Within r2SCAN, an O atom (bonded to 2 In and 1 Zn; to 2 In, 1 Ga and 1 Zn without the defect; 1.54 Å from the defect) at interstitial H (charge -1; as a hydroxyl; nearest metals Ga at 2.4 Å, Ga at 2.4 Å, Zn at 2.5 Å, In at 3.1 Å and In at 3.2 Å) in non-crystalline InGaZnO₄ formed by cooling at 3 kelvin per picosecond (remark: such values missed their lab check; a learned potential made the glass; metals trap two of the electrons, and in HSE06 such forms are almost never as stable as charge +1; includes a lasting rearrangement of the glass) is found to have a C_Q (e²qQ/h) of ¹⁷O of -2.49 MHz and an EFG tensor asymmetry of 0.76.